Simulation summary

Crystal	Symmetry	System	Functional	Remark	Conduction band minimum below the vacuum level [eV]	expt.
monoclinic Sn$_2$Pt$_2$S$_3$Se$_5$	No. 6	two-dimensional (2D) nanosheet, 1 monolayer	rev-vdW-DF2	doubtful	4.58	-
wurtzite CdS(11$\bar{2}$0) slab	No. 186	6.3 Å thick	HSE06@PBE	-	3.90	CdS (P63mc): electron affinity 4.5 eV (approximate value)
monoclinic ordered W$_{0.5}$Mo$_{0.5}$O$_3$	No. 6	two-dimensional (2D) nanosheet, number of layers: 2	DFT-PBE	doubtful	7.00	-
SnZnS$_2$	-	In dopant on a Sn site (InSn) in a sheet, 11.1% In-doped	hybrid DFT (HSE06)	doubtful	5.19	-
tetragonal zircon BiVO4	I41/amd	(110) surface, 10.5 Å film	vdW-DF	-	5.06	-
β-GaAlO$_3$(100) slab	No. 12	17.7 Å thick	DFT-PBE	-	3.84	-
TiNiSi	F-43m	(110) surface, 9.8 Å film	DFT-PBE	-	4.06	-
monoclinic Cd$_2$ZnS$_3$(100) slab	No. 5	6.0 Å thick	DFT-PBE	-	3.68	-